crystal & system & method & mean atomic volume [Å³ per atom] \\
\hline
B3 beryllium telluride & +0.75% uniaxial strain along [001] & GFN1-xTB (tight binding) & 21.5 \\